{"formula": "H-transfer step from adsorbed CH3CH2OH to the Mo(110) surface, CH3CH2OH* → CH3CHOH* + H*", "xc": "r2SCAN+rVV10//rev-vdW-DF2", "remark": "the same calculation in rev-vdW-DF2 missed its lab check", "E_a from the adsorbed reactant [eV]": 0.69, "transition-state energy referenced to the vapor-phase reactant [eV]": -0.38}